Computed values

trigonal barium silicide, r2SCAN structure / PBEsol + Boltzmann transport with a constant mean free path (remark: not checked against measurements) / orbital contribution to the transverse MR ratio (3-axis avg., B·λ = 100 T·nm) 1.7 % / orbital contribution to the transverse MR ratio (3-axis avg., B·λ = 1000 T·nm) 50 % / orbital magnetoresistance with field parallel to current (average of three axes, B times mean free path = 100 T nm) 1.3 % / orbital magnetoresistance with field parallel to current (average of three axes, B times mean free path = 1000 T nm) 31 %
LiMgPdSn in F-43m, no. 216, r2SCAN structure / r2SCAN + Boltzmann transport with a constant mean free path (remark: not checked against measurements) / orbital contribution to the transverse MR ratio (3-axis avg., B·λ = 100 T·nm) 0.61 % / orbital contribution to the transverse MR ratio (3-axis avg., B·λ = 1000 T·nm) 21 % / orbital magnetoresistance with field parallel to current (average of three axes, B times mean free path = 100 T nm) 0.51 % / orbital magnetoresistance with field parallel to current (average of three axes, B times mean free path = 1000 T nm) 17 %
OsO2 (osmium(IV) oxide) in Pa-3, no. 205, r2SCAN structure / r2SCAN + Boltzmann transport with a constant mean free path (remark: not checked against measurements) / orbital contribution to the transverse MR ratio (3-axis avg., B·λ = 100 T·nm) 1.3 % / orbital contribution to the transverse MR ratio (3-axis avg., B·λ = 1000 T·nm) 47 % / orbital magnetoresistance with field parallel to current (average of three axes, B times mean free path = 100 T nm) 0.99 % / orbital magnetoresistance with field parallel to current (average of three axes, B times mean free path = 1000 T nm) 30 %
MnP-type MoAs in Pnma, r2SCAN structure, axes b < a < c / HSE06 + Boltzmann transport with a constant mean free path (remark: not checked against measurements) / orbital contribution to the transverse MR ratio (3-axis avg., B·λ = 100 T·nm) 1.0 % / orbital contribution to the transverse MR ratio (3-axis avg., B·λ = 1000 T·nm) 27 % / orbital magnetoresistance with field parallel to current (average of three axes, B times mean free path = 100 T nm) 0.47 % / orbital magnetoresistance with field parallel to current (average of three axes, B times mean free path = 1000 T nm) 7.0 %
PtCu3 in Pm-3m, no. 221, r2SCAN structure / LAK + Boltzmann transport with a constant mean free path (remark: not checked against measurements) / orbital contribution to the transverse MR ratio (3-axis avg., B·λ = 100 T·nm) 0.84 % / orbital contribution to the transverse MR ratio (3-axis avg., B·λ = 1000 T·nm) 17 % / orbital magnetoresistance with field parallel to current (average of three axes, B times mean free path = 100 T nm) 0.12 % / orbital magnetoresistance with field parallel to current (average of three axes, B times mean free path = 1000 T nm) 2.1 %
Sc2Pd in Fd-3m, no. 227, r2SCAN structure / r2SCAN + spin-orbit coupling + Boltzmann transport with a constant mean free path (remark: not checked against measurements; it has a gap, or nearly one, in some functional, so may be no metal) / orbital contribution to the transverse MR ratio (3-axis avg., B·λ = 100 T·nm) 1.3 % / orbital contribution to the transverse MR ratio (3-axis avg., B·λ = 1000 T·nm) 40 % / orbital magnetoresistance with field parallel to current (average of three axes, B times mean free path = 100 T nm) 0.63 % / orbital magnetoresistance with field parallel to current (average of three axes, B times mean free path = 1000 T nm) 13 %
NbReSi in Ima2, no. 46, r2SCAN structure, axes c < a < b / LAK + Boltzmann transport with a constant mean free path (remark: not checked against measurements) / orbital contribution to the transverse MR ratio (3-axis avg., B·λ = 100 T·nm) 1.7 % / orbital contribution to the transverse MR ratio (3-axis avg., B·λ = 1000 T·nm) 59 % / orbital magnetoresistance with field parallel to current (average of three axes, B times mean free path = 100 T nm) 0.55 % / orbital magnetoresistance with field parallel to current (average of three axes, B times mean free path = 1000 T nm) 13 %
LuPdAl in P-62m, r2SCAN structure / LAK + Boltzmann transport with a constant mean free path (remark: not checked against measurements) / orbital contribution to the transverse MR ratio (3-axis avg., B·λ = 100 T·nm) 2.5 % / orbital contribution to the transverse MR ratio (3-axis avg., B·λ = 1000 T·nm) 58 % / orbital magnetoresistance with field parallel to current (average of three axes, B times mean free path = 100 T nm) 1.3 % / orbital magnetoresistance with field parallel to current (average of three axes, B times mean free path = 1000 T nm) 26 %
hexagonal copper(II) sulphide, r2SCAN structure / HSE06 + Boltzmann transport with a constant mean free path (remark: not checked against measurements) / orbital contribution to the transverse MR ratio (3-axis avg., B·λ = 100 T·nm) 0.79 % / orbital contribution to the transverse MR ratio (3-axis avg., B·λ = 1000 T·nm) 27 % / orbital magnetoresistance with field parallel to current (average of three axes, B times mean free path = 100 T nm) 0.51 % / orbital magnetoresistance with field parallel to current (average of three axes, B times mean free path = 1000 T nm) 5.5 %
Hf5GaSn3 in P63/mcm, no. 193, r2SCAN structure / r2SCAN + Boltzmann transport with a constant mean free path (remark: not checked against measurements) / orbital contribution to the transverse MR ratio (3-axis avg., B·λ = 100 T·nm) 4.2 % / orbital contribution to the transverse MR ratio (3-axis avg., B·λ = 1000 T·nm) 79 % / orbital magnetoresistance with field parallel to current (average of three axes, B times mean free path = 100 T nm) 1.6 % / orbital magnetoresistance with field parallel to current (average of three axes, B times mean free path = 1000 T nm) 22 %
C49-titanium disilicide, r2SCAN structure, axes a < c < b / LAK + Boltzmann transport with a constant mean free path (remark: not checked against measurements) / orbital contribution to the transverse MR ratio (3-axis avg., B·λ = 100 T·nm) 2.3 % / orbital contribution to the transverse MR ratio (3-axis avg., B·λ = 1000 T·nm) 59 % / orbital magnetoresistance with field parallel to current (average of three axes, B times mean free path = 100 T nm) 1.5 % / orbital magnetoresistance with field parallel to current (average of three axes, B times mean free path = 1000 T nm) 33 %
Li7Sn2 in Cmmm, no. 65, r2SCAN structure, axes c < a < b / r2SCAN + Boltzmann transport with a constant mean free path (remark: not checked against measurements) / orbital contribution to the transverse MR ratio (3-axis avg., B·λ = 100 T·nm) 1.7 % / orbital contribution to the transverse MR ratio (3-axis avg., B·λ = 1000 T·nm) 55 % / orbital magnetoresistance with field parallel to current (average of three axes, B times mean free path = 100 T nm) 0.57 % / orbital magnetoresistance with field parallel to current (average of three axes, B times mean free path = 1000 T nm) 19 %
LuOs3B2 in P6/mmm, no. 191, r2SCAN structure / PBEsol + Boltzmann transport with a constant mean free path (remark: not checked against measurements) / orbital contribution to the transverse MR ratio (3-axis avg., B·λ = 100 T·nm) 2.2 % / orbital contribution to the transverse MR ratio (3-axis avg., B·λ = 1000 T·nm) 44 % / orbital magnetoresistance with field parallel to current (average of three axes, B times mean free path = 100 T nm) 1.2 % / orbital magnetoresistance with field parallel to current (average of three axes, B times mean free path = 1000 T nm) 18 %
Zr5GeSb3 in P63/mcm, no. 193, r2SCAN structure / HSE06 + Boltzmann transport with a constant mean free path (remark: not checked against measurements) / orbital contribution to the transverse MR ratio (3-axis avg., B·λ = 100 T·nm) 5.0 % / orbital contribution to the transverse MR ratio (3-axis avg., B·λ = 1000 T·nm) 94 % / orbital magnetoresistance with field parallel to current (average of three axes, B times mean free path = 100 T nm) 2.7 % / orbital magnetoresistance with field parallel to current (average of three axes, B times mean free path = 1000 T nm) 38 %
LuCu4Al8 in I4/mmm, no. 139, r2SCAN structure / r2SCAN + Boltzmann transport with a constant mean free path (remark: not checked against measurements) / orbital contribution to the transverse MR ratio (3-axis avg., B·λ = 100 T·nm) 3.9 % / orbital contribution to the transverse MR ratio (3-axis avg., B·λ = 1000 T·nm) 86 % / orbital magnetoresistance with field parallel to current (average of three axes, B times mean free path = 100 T nm) 2.0 % / orbital magnetoresistance with field parallel to current (average of three axes, B times mean free path = 1000 T nm) 27 %
Rb2LaNb2O7 in Cmcm, no. 63, r2SCAN structure, axes c < b < a / r2SCAN + spin-orbit coupling + Boltzmann transport with a constant mean free path (remark: not checked against measurements) / orbital contribution to the transverse MR ratio (3-axis avg., B·λ = 100 T·nm) 0.51 % / orbital contribution to the transverse MR ratio (3-axis avg., B·λ = 1000 T·nm) 29 % / orbital magnetoresistance with field parallel to current (average of three axes, B times mean free path = 100 T nm) 0.32 % / orbital magnetoresistance with field parallel to current (average of three axes, B times mean free path = 1000 T nm) 14 %
Nb5Ga4 in P63/mcm, no. 193, r2SCAN structure / r2SCAN + Boltzmann transport with a constant mean free path (remark: not checked against measurements) / orbital contribution to the transverse MR ratio (3-axis avg., B·λ = 100 T·nm) 4.8 % / orbital contribution to the transverse MR ratio (3-axis avg., B·λ = 1000 T·nm) 86 % / orbital magnetoresistance with field parallel to current (average of three axes, B times mean free path = 100 T nm) 2.4 % / orbital magnetoresistance with field parallel to current (average of three axes, B times mean free path = 1000 T nm) 27 %
KNi2In9 in P6/mmm, no. 191, r2SCAN structure / HSE06 + Boltzmann transport with a constant mean free path (remark: not checked against measurements) / orbital contribution to the transverse MR ratio (3-axis avg., B·λ = 100 T·nm) 3.2 % / orbital contribution to the transverse MR ratio (3-axis avg., B·λ = 1000 T·nm) 70 % / orbital magnetoresistance with field parallel to current (average of three axes, B times mean free path = 100 T nm) 1.4 % / orbital magnetoresistance with field parallel to current (average of three axes, B times mean free path = 1000 T nm) 22 %
KIn4 in I4/mmm, no. 139, r2SCAN structure / r2SCAN + Boltzmann transport with a constant mean free path (remark: not checked against measurements) / orbital contribution to the transverse MR ratio (3-axis avg., B·λ = 100 T·nm) 3.3 % / orbital contribution to the transverse MR ratio (3-axis avg., B·λ = 1000 T·nm) 83 % / orbital magnetoresistance with field parallel to current (average of three axes, B times mean free path = 100 T nm) 1.3 % / orbital magnetoresistance with field parallel to current (average of three axes, B times mean free path = 1000 T nm) 19 %
LaSn2 in Cmmm, no. 65, r2SCAN structure, axes a < c < b / HSE06 + Boltzmann transport with a constant mean free path (remark: not checked against measurements) / orbital contribution to the transverse MR ratio (3-axis avg., B·λ = 100 T·nm) 2.6 % / orbital contribution to the transverse MR ratio (3-axis avg., B·λ = 1000 T·nm) 50 % / orbital magnetoresistance with field parallel to current (average of three axes, B times mean free path = 100 T nm) 1.1 % / orbital magnetoresistance with field parallel to current (average of three axes, B times mean free path = 1000 T nm) 15 %
TaIr in Pmma, no. 51, r2SCAN structure, axes b < c < a / HSE06 + Boltzmann transport with a constant mean free path (remark: not checked against measurements) / orbital contribution to the transverse MR ratio (3-axis avg., B·λ = 100 T·nm) 2.2 % / orbital contribution to the transverse MR ratio (3-axis avg., B·λ = 1000 T·nm) 39 % / orbital magnetoresistance with field parallel to current (average of three axes, B times mean free path = 100 T nm) 0.38 % / orbital magnetoresistance with field parallel to current (average of three axes, B times mean free path = 1000 T nm) 6.6 %
AuPb2 in I4/mcm, no. 140, r2SCAN structure / HSE06 + Boltzmann transport with a constant mean free path (remark: not checked against measurements) / orbital contribution to the transverse MR ratio (3-axis avg., B·λ = 100 T·nm) 2.0 % / orbital contribution to the transverse MR ratio (3-axis avg., B·λ = 1000 T·nm) 44 % / orbital magnetoresistance with field parallel to current (average of three axes, B times mean free path = 100 T nm) 1.1 % / orbital magnetoresistance with field parallel to current (average of three axes, B times mean free path = 1000 T nm) 25 %
ZrGa in I41/amd, r2SCAN structure / r2SCAN + spin-orbit coupling + Boltzmann transport with a constant mean free path (remark: not checked against measurements) / orbital contribution to the transverse MR ratio (3-axis avg., B·λ = 100 T·nm) 0.98 % / orbital contribution to the transverse MR ratio (3-axis avg., B·λ = 1000 T·nm) 41 % / orbital magnetoresistance with field parallel to current (average of three axes, B times mean free path = 100 T nm) 0.34 % / orbital magnetoresistance with field parallel to current (average of three axes, B times mean free path = 1000 T nm) 10 %
Ta5As4 in I4/m, no. 87, r2SCAN structure / LAK + Boltzmann transport with a constant mean free path (remark: not checked against measurements) / orbital contribution to the transverse MR ratio (3-axis avg., B·λ = 100 T·nm) 2.9 % / orbital contribution to the transverse MR ratio (3-axis avg., B·λ = 1000 T·nm) 67 % / orbital magnetoresistance with field parallel to current (average of three axes, B times mean free path = 100 T nm) 1.9 % / orbital magnetoresistance with field parallel to current (average of three axes, B times mean free path = 1000 T nm) 41 %